Compound  Space group  Functional  Result
rock-salt NdS(100) on rock-salt ThP(100)  -  r2SCAN+rVV10  ideal work of separation 2.03 J/m^2; minimum atom–atom distance between film and substrate 2.88 Å; contact potential Vc -0.518 eV
tetragonal Co2Fe3Mn3Ni4  P4mm, #99  DFT (r2SCAN)  magnetic moment 2.3 μ_B/atom
rock-salt MgO(100) on cubic BAs(100)  -  r2SCAN+rVV10 with HSE06 band edges  valence band offset of MgO with respect to BAs -3.98 eV; conduction band offset of MgO with respect to BAs 0.963 eV
Fm-3m BaO(100) on Fm-3m KBr(110)  -  r2SCAN+rVV10  ideal work of separation 0.309 J/m^2; minimum atom–atom distance between film and substrate 2.84 Å; interface dipole barrier -0.562 eV